DFT results

Within N12, Cl substituting for Te in MgPd7As2Te2 [I4/mmm] (1 in 4) is found to have a D(E) averaged from about 0.4 eV below to about 0.4 eV above EF of 0.451 states/eV per atom.
Sc4IrZn3 [P4/mmm, #123] was studied in DFT (r2SCAN), where its D(E) averaged from about 0.4 eV below to about 0.4 eV above EF equals 0.570 states/eV per atom.
The neutral Ge_Ni defect in Ni2HfGe2 [I4/mmm, #139] (25-atom supercell) was studied in DFT (r2SCAN), where its D(E) averaged from about 0.4 eV below to about 0.4 eV above EF equals 0.384 states/eV per atom.
Within DFT-LDA, the As_Sb defect in Y2SbTe [P4/mmm, #123] (1 out of 8) (remark: doubtful) is found to have a D(E) averaged from about 0.4 eV below to about 0.4 eV above EF of 0.340 states/eV per atom.
Within DFT (r2SCAN), a neutral Ti-on-Nb antisite in Ti2NbCo3 [Imma] (24-atom cell) is found to have a D(E) averaged from about 0.4 eV below to about 0.4 eV above EF of 0.771 states/eV per atom.
HfMoFe4 [F-43m] was studied in HISS, where its D(E) averaged from about 0.4 eV below to about 0.4 eV above EF equals 0.300 states/eV per atom, its spin polarisation of the electronic states near the Fermi level equals 48.97 % and its largest atomic spin magnetic moment equals 2.958 μB.
Within TM, the Ga_Si defect (5-fold site) in Sr2Pd4ZnSi3 [P-4m2, #115] (Ga doping level: 6.67%) is found to have a D(E) averaged from about 0.4 eV below to about 0.4 eV above EF of 0.512 states/eV per atom.
Hf2TlC MAX phase was studied in DFT (r2SCAN), where its D(E) averaged from about 0.4 eV below to about 0.4 eV above EF equals 0.252 states/eV per atom.
Mo2Se3Te [Pm] was studied in DFT (r2SCAN), where its D(E) averaged from about 0.4 eV below to about 0.4 eV above EF equals 0.253 states/eV per atom.
Within DFT (r2SCAN), the Ca_Ti defect (site 2 of 2) in γ-Ti3O5 (1 out of 12) is found to have a D(E) averaged from about 0.4 eV below to about 0.4 eV above EF of 0.619 states/eV per atom.
Within r2SCAN+rVV10, Pd5AuCu2 [I4/mmm, #139] is found to have a D(E) averaged from about 0.4 eV below to about 0.4 eV above EF of 0.807 states/eV per atom.
The Ge_Al defect in V7Al [R-3m, #166] (1 out of 4) was studied in hybrid DFT (HSE06), where its D(E) averaged from about 0.4 eV below to about 0.4 eV above EF equals 0.841 states/eV per atom.